Computed values

When the etch step (*Ge)2(*GeH)GeCl + H2O(g) → (*Ge)2GeCl(OH) + *GeH2 (H2O breaking the Ge-Ge dimer bond) on (100) germanium with a 2×1 dimer reconstruction and every dimer atom singly H-terminated (1.28 nm² cell) is calculated with HSE06-D3(BJ)//r2SCAN+rVV10 (remark: r2SCAN+rVV10 missed its lab check on barriers), the activation barrier relative to the adsorbed reactants is 1.31 eV, the transition-state energy relative to the separated reactants is 1.04 eV and the back-reaction barrier is 1.01 eV.
When the ligand transfer F* + CCl4 → Cl* + CFCl3, which hands Cl to a top Si atom (originally bonded to 3 O and 1 F) on α-cristobalite SiO2(101) with 4.9 F per nm² (1.63 nm² cell) is calculated with r2SCAN+rVV10 (remark: this method missed its lab check on barriers; the saddle may be that of another motion), the activation barrier relative to the adsorbed state is 2.28 eV, the transition-state energy relative to the separated reactants is 1.91 eV, the reverse barrier height referenced to the adsorbed products is 1.99 eV and the overall activation barrier including product desorption (maximum energy increase from any state to a subsequent one) is 2.28 eV.